Calculated properties

According to r2SCAN meta-GGA, H in an interstitial position in monoclinic gallia (in the q = +1 charge state) (remark: such values missed their lab check, which had only other elements) has an initial-state Ga 2p core-level binding-energy shift relative to the perfect crystal, averaged over 2 atoms 2.4 Å from the defect center of 0.72 eV, a mean Ga 2p BE shift vs. defect-free bulk in the initial-state approximation (2 atoms 2.5 Å from the defect centre, lower-valued of 2 groups at this distance) of 0.54 eV, a Ga 2p BE(defective) − BE(pristine), initial state only, single atom, higher-valued of 2 kinds of site at 2.5 Å from the defect centre of 0.60 eV and a ΔEB(Ga 2p) w.r.t. perfect bulk (initial-state approx., 1 atom, 2.6 Å from defect center) of 0.50 eV.